Calculated properties

According to r2SCAN, interstitial Ti in wurtzite GaN (P63mc) (net spin 1 μB at charge +3 and 2 μB at charge +2) has a mass-weighted atomic displacement between the relaxed +3 and +2 charge states of 6.91 amu^½ Å and a maximum ionic displacement between the +3 and +2 charge states of 0.68 Å.

According to DD-r²SCAN, a B interstitial (B<sub>i</sub>) in 4H-CSi (net spin 0 μB at charge +3 and 1 μB at charge +2, in a metastable form at charge +2) has a mass-weighted atomic displacement between the relaxed +3 and +2 charge states of 2.67 amu^½ Å and a maximum ionic displacement between the +3 and +2 charge states of 0.68 Å.

At the DD-r²SCAN level, a vanadium-for-Hf substitution in monoclinic HfO<sub>2</sub> (P2<sub>1</sub>/c) (net spin 1 μB at charge 0 and 2 μB at charge -1) shows a mass-weighted atomic displacement between the relaxed 0 and -1 charge states of 2.11 amu^½ Å and a maximum ionic displacement between the 0 and -1 charge states of 0.14 Å.

At the DD-r²SCAN level, a substitutional Pd atom (Pd<sub>Si</sub>) in Si (net spin 0 μB at charge +2 and 1 μB at charge +1) shows a mass-weighted atomic displacement between the relaxed +2 and +1 charge states of 2.09 amu^½ Å and a maximum ionic displacement between the +2 and +1 charge states of 0.13 Å.